Within DFT-r2SCAN, CrPt2Rh5 [No. 139] is found to have an interband imaginary permittivity ε″ at 3 eV of 18 and an interband imaginary permittivity ε″ at 5 eV of 4.6.
AuPd9Sn2 [No. 123] was studied in DFT-r2SCAN, where its interband imaginary permittivity ε″ at 0.5 eV equals 95, its interband imaginary permittivity ε″ at 0.75 eV equals 49, its interband imaginary permittivity ε″ at 1 eV equals 38, its interband imaginary permittivity ε″ at 1.25 eV equals 39, its interband imaginary permittivity ε″ at 1.5 eV equals 31 and its interband imaginary permittivity ε″ at 2 eV equals 21.
IrSiZn2 [No. 194] was studied in DFT-r2SCAN, where its interband imaginary permittivity ε″ at 0.5 eV equals 6.0, its interband imaginary permittivity ε″ at 0.75 eV equals 12, its interband imaginary permittivity ε″ at 1 eV equals 7.4, its interband imaginary permittivity ε″ at 1.25 eV equals 7.8, its interband imaginary permittivity ε″ at 1.5 eV equals 8.3 and its interband imaginary permittivity ε″ at 2 eV equals 11.
Within r2SCAN+rVV10, KPd2Sb2 [No. 12] is found to have an interband imaginary permittivity ε″ at 0.5 eV of 13, an interband imaginary permittivity ε″ at 0.75 eV of 21, an interband imaginary permittivity ε″ at 1 eV of 19, an interband imaginary permittivity ε″ at 1.25 eV of 17, an interband imaginary permittivity ε″ at 1.5 eV of 16 and an interband imaginary permittivity ε″ at 2 eV of 15.
Within DFT-r2SCAN, Ag5F [No. 8] is found to have an interband imaginary permittivity ε″ at 3 eV of 4.2 and an interband imaginary permittivity ε″ at 5 eV of 3.7.
Within r2SCAN+rVV10, I5Ra4Te [No. 71] is found to have an interband imaginary permittivity ε″ at 3 eV of 0.17 and an interband imaginary permittivity ε″ at 5 eV of 2.8.
Within DFT-r2SCAN, Ga2MnTa6 [No. 189] is found to have an interband imaginary permittivity ε″ at 3 eV of 16 and an interband imaginary permittivity ε″ at 5 eV of 13.
Within r2SCAN+rVV10, Bi2In4Sn3 [No. 12] is found to have an interband imaginary permittivity ε″ at 3 eV of 9.6 and an interband imaginary permittivity ε″ at 5 eV of 2.6.
In3La2Rh4 [No. 64] was studied in DFT-r2SCAN, where its interband imaginary permittivity ε″ at 0.5 eV equals 66, its interband imaginary permittivity ε″ at 0.75 eV equals 54, its interband imaginary permittivity ε″ at 1 eV equals 48, its interband imaginary permittivity ε″ at 1.25 eV equals 31, its interband imaginary permittivity ε″ at 1.5 eV equals 23 and its interband imaginary permittivity ε″ at 2 eV equals 20.
Within DFT-r2SCAN, Al2Pt8Rh [No. 12] is found to have an interband imaginary permittivity ε″ at 0.5 eV of 150, an interband imaginary permittivity ε″ at 0.75 eV of 95, an interband imaginary permittivity ε″ at 1 eV of 72, an interband imaginary permittivity ε″ at 1.25 eV of 50, an interband imaginary permittivity ε″ at 1.5 eV of 36 and an interband imaginary permittivity ε″ at 2 eV of 23.
SnYZr2 [No. 63] was studied in DFT-r2SCAN, where its interband imaginary permittivity ε″ at 3 eV equals 14 and its interband imaginary permittivity ε″ at 5 eV equals 8.5.
Ag3Ca2Pd [No. 8] was studied in DFT-r2SCAN, where its interband imaginary permittivity ε″ at 0.5 eV equals 57, its interband imaginary permittivity ε″ at 0.75 eV equals 27, its interband imaginary permittivity ε″ at 1 eV equals 20, its interband imaginary permittivity ε″ at 1.25 eV equals 18, its interband imaginary permittivity ε″ at 1.5 eV equals 19 and its interband imaginary permittivity ε″ at 2 eV equals 13.